Calculated properties

CsCl-type RhAl(110) roughened by 0.5 monolayer of its own atoms on random lattice sites, mean of 2 samples, 100 Å² surface cell by r2SCAN (remark: not checked against measurements; a wider cell would probably scatter more) => fraction of reflected electrons that keep their in-plane wavevector 0.59, fraction of electrons reflected into another band 0.30
Ti-adsorbed hcp Ru(0001) surface with one Ti adatom per surface cell, 101 Å² surface cell by r2SCAN (remark: not checked against measurements) => fraction of reflected electrons that keep their in-plane wavevector 0.62, fraction of electrons reflected into another band 0.32
bcc Mo(110) roughened by a two-layer-high mound of about one monolayer of its own atoms, 112 Å² surface cell by r2SCAN (remark: not checked against measurements) => fraction of reflected electrons that keep their in-plane wavevector 0.24, fraction of electrons reflected into another band 0.48
fcc Rh(100) roughened by 0.25 monolayer of its own atoms on random lattice sites, mean of 2 samples, 116 Å² surface cell by r2SCAN (remark: not checked against measurements) => fraction of reflected electrons that keep their in-plane wavevector 0.41, fraction of electrons reflected into another band 0.42
fcc Ir(111) roughened by a compact island of about half a monolayer of its own atoms, 102 Å² surface cell by r2SCAN (remark: not checked against measurements) => fraction of reflected electrons that keep their in-plane wavevector 0.29, fraction of electrons reflected into another band 0.48
Ta/θ-CuAl2(110) (Al termination, 1 adatom/cell), cut with its top layer 1.35 Å above the next (Al) layer, termination variant 1, 163 Å² surface cell by r2SCAN (remark: not checked against measurements) => fraction of reflected electrons that keep their in-plane wavevector 0.62, fraction of electrons reflected into another band 0.32
fcc Cu(110) with 12.9 O atoms per nm², deposited at random and annealed, mean of 2 samples, 108 Å² surface cell by r2SCAN (remark: not checked against measurements; some of the deposited atoms didn't stay; a lower electronic state was found but not used) => fraction of reflected electrons that keep their in-plane wavevector 0.38, fraction of electrons reflected into another band 0.00
CsCl-type IrAl(110) with 7.9 N atoms per nm², deposited at random and annealed, mean of 2 samples, 101 Å² surface cell by r2SCAN (remark: not checked against measurements; a wider cell would probably scatter more) => fraction of reflected electrons that keep their in-plane wavevector 0.69, fraction of electrons reflected into another band 0.17